r2SCAN+rVV10 run on ZnSiAs2 (space group P-42c, #112) finished: density = 4.76 g/cm^3, crystal binding energy relative to isolated atoms = 3.40 eV per atom [expt.: ZnSiAs2 (chalcopyrite, I-42d): density = 4.7 g/cm³]
r²SCAN run on LuCrC2 (space group Pnma, #62) finished: density = 9.34 g/cm^3, energy above the convex hull of competing phases = 85 meV/atom, crystal binding energy relative to isolated atoms = 6.01 eV per atom, DOS at the Fermi level = 0.35 per eV per atom
GGA-PBE run on CaPd2Al3 (space group P6/mmm, #191) finished: density = 5.06 g/cm^3, energy above the convex hull of competing phases = 41 meV/atom, crystal binding energy relative to isolated atoms = 4.00 eV per atom, DOS at the Fermi level = 0.55 per eV per atom
r²SCAN run on Pd2ZnSb (space group Fm-3m, #225) finished: density = 10.13 g/cm^3, energy above the convex hull of competing phases = 143 meV/atom, crystal binding energy relative to isolated atoms = 3.42 eV per atom, DOS at the Fermi level = 0.32 per eV per atom
r²SCAN run on CaCdGe2N4 (space group I-4, #82) finished: density = 5.56 g/cm^3, energy above the convex hull of competing phases = 13 meV/atom, crystal binding energy relative to isolated atoms = 4.20 eV per atom
GGA-PBEsol run on Zr2ZnGa3Al2 (space group I4mm, #107) finished: density = 6.34 g/cm^3, DOS at the Fermi level = 0.23 per eV per atom
r2SCAN+rVV10 run on TaNbTe2I2 (space group Cm, #8) finished: density = 7.47 g/cm^3, energy above the convex hull of competing phases = 26 meV/atom, crystal binding energy relative to isolated atoms = 4.37 eV per atom
r²SCAN run on RbIrS2 (space group R-3m, #166) finished: density = 6.73 g/cm^3, energy above the convex hull of competing phases = -26 meV/atom, crystal binding energy relative to isolated atoms = 4.28 eV per atom